DFT results

Calculations on Rh3Pb2Sb [P6/mmm] with r2SCAN meta-GGA yield a ΔEf of -0.17 eV per atom.
With r²SCAN+rVV10, we obtain for Sb3O2F5 [P2/c] a magnetization M of 0.00 μB per atom.
With r2SCAN meta-GGA, we obtain for Hf15Ge16Bi [Cm] a ΔEf of -0.55 eV per atom.
Calculations on Zn2Ta2O7 [C2/m] with HSE06 hybrid DFT yield a calculated direct gap Eg^dir of 5.28 eV.
With r2SCAN meta-GGA, we obtain for Lu2MnS4 [Fd-3m] a ΔEf of -1.99 eV per atom.
With r²SCAN+rVV10, we obtain for Na2HgSiTe4 [I-42m] a density of 5.58 g/cm^3, a formation energy with respect to competing phases of 26 meV atom⁻¹ and a cohesive energy of the solid of 2.75 eV per atom.
With r2SCAN meta-GGA, we obtain for Sr2Pd3 [Cmce] an incompressibility of 66 GPa.
With HSE06, as a correction to r²SCAN+rVV10, we obtain for a (110)-oriented Cu2CdSnTe3S surface [Cm] an ionization potential from the HSE06 hybrid functional of 5.20 eV and a depth of the HSE06 conduction band minimum below the vacuum level of 4.31 eV.